DFT results

Crystal & System & Theory & Remark & ⁶⁷Zn C_Q [MHz] & Electric field gradient asymmetry parameter \\
\hline
amorphous InGaZnO$_{4}$ & Zn atom (bonded to 4 O; 3.41 Å from the defect) at an O vacancy holding two H (charge 0; as two H on metals; the missing O was bonded to 2 In, 1 Ga and 1 Zn; nearest metals Ga at 2.1 Å, In at 2.2 Å, Zn at 2.3 Å, In at 2.5 Å and Zn at 3.2 Å) & r2SCAN & such values missed their lab check; a learned potential made the glass; the sign means little, as η is near 1 & -22.4 & 0.92 \\